DFT results

According to transition-state theory on r²SCAN+rVV10, an isolated Al adatom on Au(111) under 3% biaxial compressive strain (remark: not checked against measurements; only a scale, as the barrier is under 3 kT) has an adatom hop rate per path along the easy diffusion direction at 250 °C of 3.8e+11 s⁻¹ and an adatom hop rate per path along the easy diffusion direction at 400 °C of 6.2e+11 s⁻¹.

At the transition-state theory on r²SCAN+rVV10 level, an isolated Nb adatom on Mo(211) (remark: this method missed its lab check on barriers; the slab's magnetism may be an artefact) shows an adatom hop rate per path along the easy diffusion direction at 25 °C of 9100 s⁻¹, an adatom hop rate per path along the easy diffusion direction at 100 °C of 460000 s⁻¹, an adatom hop rate per path along the easy diffusion direction at 250 °C of 4e+07 s⁻¹ and an adatom hop rate per path along the easy diffusion direction at 400 °C of 4.7e+08 s⁻¹.

According to transition-state theory on rev-vdW-DF2 with r²SCAN+rVV10's prefactor, Au_1 on clean MgO(100) (remark: the same calculation in r2SCAN+rVV10 missed its lab check on barriers) has an adatom hop rate per path along the easy diffusion direction at 25 °C of 2.1e+07 s⁻¹, an adatom hop rate per path along the easy diffusion direction at 100 °C of 1.6e+08 s⁻¹, an adatom hop rate per path along the easy diffusion direction at 250 °C of 1.7e+09 s⁻¹ and an adatom hop rate per path along the easy diffusion direction at 400 °C of 6.3e+09 s⁻¹.

At the transition-state theory on rev-vdW-DF2 level, a single V adatom on monolayer h-BN (remark: the same calculation in r2SCAN+rVV10 missed its lab check on barriers; the prefactor is assumed, and may be tenfold off) shows an adatom hop rate per path along the easy diffusion direction at 25 °C of 2.8e+08 s⁻¹, an adatom hop rate per path along the easy diffusion direction at 100 °C of 2.6e+09 s⁻¹, an adatom hop rate per path along the easy diffusion direction at 250 °C of 3.6e+10 s⁻¹ and an adatom hop rate per path along the easy diffusion direction at 400 °C of 1.7e+11 s⁻¹.

According to transition-state theory on PBEsol with r²SCAN+rVV10's prefactor, an isolated W adatom on Ta(110) with 25% Ir in the top layer (remark: not checked against measurements; the added element's arrangement is assumed) has an adatom hop rate per path along the easy diffusion direction at 25 °C of 6e-20 s⁻¹, an adatom hop rate per path along the easy diffusion direction at 100 °C of 1.5e-13 s⁻¹, an adatom hop rate per path along the easy diffusion direction at 250 °C of 3e-06 s⁻¹ and an adatom hop rate per path along the easy diffusion direction at 400 °C of 0.033 s⁻¹.

At the transition-state theory on HSE06//r²SCAN+rVV10 with r²SCAN+rVV10's prefactor level, the Ag adatom on single-layer 1T-HfSe2 (remark: the same calculation in r2SCAN+rVV10 missed its lab check on barriers; the program warned about an electronic state; may depend on the cell and k-mesh) shows an adatom hop rate per path along the easy diffusion direction at 25 °C of 1e+09 s⁻¹, an adatom hop rate per path along the easy diffusion direction at 100 °C of 4.6e+09 s⁻¹, an adatom hop rate per path along the easy diffusion direction at 250 °C of 2.5e+10 s⁻¹ and an adatom hop rate per path along the easy diffusion direction at 400 °C of 6.3e+10 s⁻¹.

According to transition-state theory on RPBE, an isolated Zn adatom on Ni(100) (remark: the same calculation in r2SCAN+rVV10 missed its lab check on barriers) has an adatom hop rate per path along the easy diffusion direction at 25 °C of 1.3e+06 s⁻¹, an adatom hop rate per path along the easy diffusion direction at 100 °C of 2.6e+07 s⁻¹, an adatom hop rate per path along the easy diffusion direction at 250 °C of 7.6e+08 s⁻¹ and an adatom hop rate per path along the easy diffusion direction at 400 °C of 5e+09 s⁻¹.

At the transition-state theory on RPBE with r²SCAN+rVV10's prefactor level, a single Pt adatom on Ir(100) (remark: the same calculation in r2SCAN+rVV10 missed its lab check on barriers) shows an adatom hop rate per path along the easy diffusion direction at 25 °C of 0.0015 s⁻¹, an adatom hop rate per path along the easy diffusion direction at 100 °C of 1.7 s⁻¹, an adatom hop rate per path along the easy diffusion direction at 250 °C of 5000 s⁻¹ and an adatom hop rate per path along the easy diffusion direction at 400 °C of 410000 s⁻¹.

At the transition-state theory on r²SCAN+rVV10 with PBEsol's prefactor level, a single Ti adatom on Ru(10-10) (remark: this method missed its lab check on barriers; the slab's magnetism may be an artefact) shows an adatom hop rate per path along the easy diffusion direction at 25 °C of 3.4e+10 s⁻¹ and an adatom hop rate per path along the easy diffusion direction at 100 °C of 8.8e+10 s⁻¹.

At the transition-state theory on rev-vdW-DF2 with r²SCAN+rVV10's prefactor level, F_1 on clean GaAs(110) (remark: the same calculation in r2SCAN+rVV10 missed its lab check on barriers; the prefactor is assumed, and may be tenfold off) shows an adatom hop rate per path along the easy diffusion direction at 25 °C of 70 s⁻¹, an adatom hop rate per path along the easy diffusion direction at 100 °C of 12000 s⁻¹, an adatom hop rate per path along the easy diffusion direction at 250 °C of 4.1e+06 s⁻¹ and an adatom hop rate per path along the easy diffusion direction at 400 °C of 1e+08 s⁻¹.

According to transition-state theory on RPBE with PBEsol's prefactor, an isolated Na adatom on Hf(0001) (remark: the same calculation in r2SCAN+rVV10 missed its lab check on barriers; the slab's magnetism may be an artefact; only a scale, as the barrier is under 3 kT) has an adatom hop rate per path along the easy diffusion direction at 25 °C of 6.4e+11 s⁻¹, an adatom hop rate per path along the easy diffusion direction at 100 °C of 7e+11 s⁻¹, an adatom hop rate per path along the easy diffusion direction at 250 °C of 7.8e+11 s⁻¹ and an adatom hop rate per path along the easy diffusion direction at 400 °C of 8.3e+11 s⁻¹.

According to transition-state theory on RPBE with r²SCAN+rVV10's prefactor, an isolated W adatom on Cu(111) with 25% Au in the top layer (remark: not checked against measurements; the added element's arrangement is assumed) has an adatom hop rate per path along the easy diffusion direction at 25 °C of 8e+08 s⁻¹, an adatom hop rate per path along the easy diffusion direction at 100 °C of 3.6e+09 s⁻¹, an adatom hop rate per path along the easy diffusion direction at 250 °C of 2.1e+10 s⁻¹ and an adatom hop rate per path along the easy diffusion direction at 400 °C of 5.3e+10 s⁻¹.